DFT results

formula	system	functional	remark	initial-state Zn 1s core-level binding energy shift relative to the Zn average in the defect-free film [eV]	Zn 1s binding energy shift in the initial-state approximation, relative to the same atom without the defect [eV]
amorphous InGaZnO4 cooled from the melt at 3 K/ps	Zn atom (bonded to 5 O; 3.83 Å from the defect) at an O vacancy holding two H (charge 0; as two H on metals; the missing O was bonded to 3 In and 1 Zn; nearest metals Zn at 1.9 Å, In at 2.2 Å, In at 2.2 Å, In at 2.3 Å and Ga at 3.1 Å)	DFT (r2SCAN)	not checked against measurements; a learned potential made the glass; with the core hole its sign may differ	-0.10	0.02